We ran PBEsol on ordered In0.4Al0.6As (R3m) (-1.5% biaxial strain in the (0001) plane) and found that its a is 4.069 Å, its c is 51.08 Å, its volumetric mass density is 4.662 g/cc, its mean distance to the closest neighbouring atom is 2.479 Å, its shortest bond length from As to its first coordination sphere is 2.443 Å and its first-shell As bond distance (max.) is 2.628 Å.